First-principles data

r2SCAN + T-matrix and Boltzmann transport gives a Mg(Ga) center in corundum-type gallium oxide (charge +1, no free-carrier scattering, 1e20 defects/cm³) (remark: this method missed its lab check on dopants that give free carriers; the defect's scattering is probably a little low) an avg. phonon-defect scattering rate (ΔIFC only, f = 1.5 THz) of 2.1 ns⁻¹, an avg. phonon-defect scattering rate (ΔIFC only, f = 2 THz) of 7.2 ns⁻¹, an avg. phonon-defect scattering rate (ΔIFC only, f = 3 THz) of 55 ns⁻¹, an avg. phonon-defect scattering rate (ΔIFC only, f = 4 THz) of 100 ns⁻¹, an avg. phonon-defect scattering rate (ΔIFC only, f = 6 THz) of 98 ns⁻¹ and an avg. phonon-defect scattering rate (ΔIFC only, f = 8 THz) of 140 ns⁻¹.